Computed values

Calculations on an In atom (in C6H19HfInN3O2; bonded to 2 O and N, and to 2 O of the surface) of the adsorbed product of the step In-O-H* + Hf(NMe2)4 → In-O-Hf(NMe2)3* + HNMe2 (earlier: InMe3 binds at O-H and loses Me as CH4, then H2O replaces the grafted group's Me with OH, releasing CH4 (twice)) on α-cristobalite SiO2(101) with 4.9 single silanols per nm² (coverage 0.61 per nm²) with HSE06 ΔSCF on r2SCAN+rVV10 geometries (remark: its lab check passed, but had no case like this; its calibration, in a metal, may not carry over; the product may have lower forms) yield an EB(In 3d5/2) (adsorbate-free surface E_vac = 0, calibrated to one experimental line) of 450.98 eV.